According to DFT-HSE06, the (110) tetragonal Ru4FeGa5 surface [#123] (8.4 Å thick film) has a magnetic moment per atom of 0.39 Bohr magnetons per atom.
According to DFT (LDA), a freestanding sheet of monoclinic Zr2VTe6 [#12] (2L) has a magnetic moment per atom of 0.16 Bohr magnetons per atom.
According to DFT-r2SCAN, the (11-20) trigonal CsFeGaF6 surface [#149] (10.8 Å thick film) has a magnetic moment per atom of 0.44 Bohr magnetons per atom.
At the vdW-DF-cx level, tetragonal Ba2MnO4 [#139] (remark: not the ground state) shows a magnetic moment per atom of 0.43 Bohr magnetons per atom.
According to BLYP, tetragonal Co3Pt2Al [#123] has a magnetic moment per atom of 0.73 Bohr magnetons per atom.
According to WC, the (110) cubic MnRhTe surface [#216] (4.3 Å thick film) has a magnetic moment per atom of 1.34 Bohr magnetons per atom.
According to DFT-PBEsol, the (010) orthorhombic ZnVO3 surface [#63] (20.3 Å thick film) has a magnetic moment per atom of 0.20 Bohr magnetons per atom.
According to vdW-DF2, triclinic V4O2HF7 [#1] has a magnetic moment per atom of 0.57 Bohr magnetons per atom.
According to r2SCAN+rVV10, the (111) surface of Rb2MnI6 [Fm-3m] (6.4 Å film) has a magnetic moment per atom of 0.33 Bohr magnetons per atom.
At the DFT-PBEsol level, the (001) tetragonal Fe2Al surface [#141] (11.2 Å thick film) shows a magnetic moment per atom of 1.37 Bohr magnetons per atom.
At the DFT-PBEsol level, a (111) surface slab of Ir3Rh (thickness ≈ 9 Å, Fe substituted for the outermost Rh) (remark: doubtful) shows a magnetic moment per atom of 0.31 Bohr magnetons per atom.
According to DFT-r2SCAN, a (100) surface slab of CaMn2NP (approximately 7 Å thick, indexed in the ordered unit cell, with Ni on the outermost Mn sites) has a magnetic moment per atom of 0.34 Bohr magnetons per atom.
At the r2SCAN+rVV10 level, the (100) monoclinic CoPdNi surface [#12] (10.6 Å thick film) shows a magnetic moment per atom of 1.03 Bohr magnetons per atom.
At the PBEsol+U level, NaCuF3 [Pnma] (remark: doubtful: the run may have ended in a false, metastable or unconverged electronic or spin state) shows a magnetic moment per atom of 0.00 Bohr magnetons per atom.
According to DFT-r2SCAN, the (110) surface of Ti5Fe4Rh [P4/mmm] (4.2 Å film) (remark: doubtful) has a magnetic moment per atom of 0.25 Bohr magnetons per atom.
According to DFT-PBEsol, the (100) surface of ScFeSi [I4/mmm] (9.6 Å film) has a magnetic moment per atom of 0.17 Bohr magnetons per atom.